Calculated properties

With GGA-PBEsol, we obtain for Ir<sub>2</sub>YB<sub>2</sub>C (I4/mmm) a volume of 12 Å³ per atom.
With SOGGA11, we obtain for NbNi2Si2 (P4/mbm) a density of states within about 0.2 eV of the Fermi level of 0.763 states/eV per atom.
With AM05, we obtain for AuLaN (P4/nmm) a volume of 18 Å³ per atom.
Calculations on SrY2O4 (Fd-3m) with HSE yield an electron effective mass of 0.45 electron masses.
With GGA-PBEsol, we obtain for Al<sub>2</sub>GaIn<sub>3</sub>P<sub>6</sub> (P-4m2) a computed band gap of 1.4 eV.
Calculations on Zn<sub>4</sub>Be<sub>4</sub>S<sub>5</sub>Se<sub>3</sub> (R3m) with r²SCAN yield a lowest optical phonon at the zone centre (negative if imaginary) of 36.62 cm⁻¹, a mean lattice thermal conductivity at 300 K of 17.70 W/(m K), a lattice thermal conductivity across the c axis at 300 K of 20.60 W/(m K), a lattice thermal conductivity along the c axis at 300 K of 11.90 W/(m K) and a mean lattice thermal conductivity at 300 K with a single isotope of each element of 18.97 W/(m K).
With r²SCAN, we obtain for GaBAs2 (P-4m2) (at 3 GPa) a volume of 17 Å³ per atom.
With r²SCAN, we obtain for SnNiGe (F-43m) a volume of 18 Å³ per atom.
With HSE, we obtain for Au<sub>5</sub>Y (F-43m) a formation energy of -0.5 eV per atom.
With HSE06+D3(BJ), we obtain for CN6O (Pnma) a computed band gap of 5.2 eV.
With LDA, we obtain for YPd2Ga (Fm-3m) a formation energy of -0.8 eV per atom.
Calculations on Rb5AgC2O6F2 (Pm) with HSE yield an electron effective mass of 0.72 electron masses.
Calculations on HgNa<sub>2</sub>S<sub>2</sub> (I4/mmm) (with the lattice vectors of Na<sub>2</sub>HgSe<sub>2</sub>) with GGA-PBEsol yield a computed smallest direct gap of 1.704 eV.
Calculations on HgZn2SeTe2 (P3m1) with r²SCAN yield a formation energy of -0.5 eV per atom.
Calculations on HfCa<sub>6</sub>S<sub>8</sub> (Fm-3m) with GGA-PBEsol (remark: without LO-TO splitting) yield a highest zone-center phonon of 303 cm⁻¹.
With rVV10, we obtain for LaYPtPd (F-43m) a density of states within about 0.2 eV of the Fermi level of 0.713 states/eV per atom and a mean Fermi velocity of 5.561 10⁵ m/s.